First-principles data

Within MACE-MPA-0 (machine-learned potential), cubic SnNiCu<sub>2</sub> [F-43m] is found to have a stiffness matrix element C11 of 117.6 GPa, a stiffness matrix element C12 of 127.0 GPa and a stiffness matrix element C44 of 69.04 GPa. orthorhombic AgSb<sub>2</sub>Au [Cmmm] was studied in DFT-LDA, where its computed E<sub>g</sub> equals 0.00 eV. Within DFT-LDA, tetragonal ordered CdS<sub>0.5</sub>Se<sub>0.5</sub> [P-4m2] (remark: without LO-TO splitting) is found to have a highest optical phonon frequency at Γ of 263 1/cm. rhombohedral ordered W<sub>0.5</sub>Mo<sub>0.5</sub>S<sub>2</sub> [R3m] was studied in GFN1-xTB (tight binding) (remark: doubtful: it relaxed to a cell whose proportions differ from the given one's by over 8%), where its V/N equals 17.2 A^3/atom. Within DFT (r2SCAN), trigonal Al<sub>3</sub>Ag<sub>2</sub> [P-3m1] (-4.5% uniaxial strain along [0001]) is found to have a unit-cell edge length a of 4.396 Å, a lattice parameter c of 5.131 Å, a density of 5.738 g cm⁻³, a mean distance to the closest neighbouring atom of 2.520 Å, a minimum distance from Al to its nearest neighbors of 2.481 Å and a distance from Al to its farthest first-shell neighbor of 3.113 Å. Within SevenNet-l3i5 (machine-learned potential), orthorhombic MoHfSi [Pnma] (+4.5% biaxial strain in the (001) plane) is found to have an energy relative to the unstrained structure of 38.74 meV atom⁻¹ and a half-trace of the in-plane stress tensor (compression negative) of 7.587 GPa. Within DFT (PBE), Ru2GaP [P21] is found to have a d<sub>avg</sub> (Ru site to first-shell neighbours) of 2.406 Å. monoclinic NiPdCs<sub>4</sub>As<sub>4</sub> [C2/m] was studied in WC, where its formation energy per atom equals -0.56 eV atom⁻¹. TaMoN [P4/nmm] (-0.75% biaxial strain in the (110) plane) was studied in DFT (PBEsol), where its near-Fermi-level density of states (DOS, window half-width ≈ 0.2 eV) equals 0.249 states/eV per atom, its energy relative to the unstrained structure equals 3.153 meV atom⁻¹ and its half-trace of the in-plane stress tensor (compression negative) equals -5.526 GPa. Sr2HfSnO6 [Fm-3m] was studied in DFT (PBE), where its m<sub>e</sub>* equals 0.35 m_e. Within revTPSS, trigonal Sn<sub>4</sub>Ni<sub>4</sub>Co<sub>3</sub> [P3m1] is found to have a near-Fermi-level density of states (DOS, window half-width ≈ 0.4 eV) of 0.925 states/eV per atom, a spin polarization near the Fermi level of 0.62 % and a maximum atom-resolved spin moment of 0.686 μB. Within DFT (r2SCAN), monoclinic Al<sub>5</sub>N<sub>2</sub>Sb<sub>2</sub>As [C2] is found to have a computed E<sub>g</sub> of 0.37 eV. rhombohedral AgAsSe<sub>2</sub> [R-3m] (at 2 GPa) was studied in DFT (PBE), where its computed E<sub>g</sub> equals 0.00 eV. Measurements on AgAsSe2 (rocksalt (B1), Fm-3m) at ambient pressure find a band gap of 0.9 eV. K3Cu2NiF9 [P4/mmm] was studied in PBE+U, where its total magnetic moment per atom equals 0.13 Bohr magnetons per atom. trigonal SnTiS<sub>3</sub>Se [P3m1] (+2.4% biaxial strain in the (0001) plane) was studied in r²SCAN+rVV10, where its lowest optical phonon frequency at Γ (imaginary shown as negative) equals 27.85 1/cm. Within DFT (PBE), layered lithium cobalt dioxide (+1.5% uniaxial strain along [0001], other dimensions held) is found to have an energy relative to the unstrained structure of 0.991 meV atom⁻¹ and a tension-positive uniaxial stress of 3.155 GPa.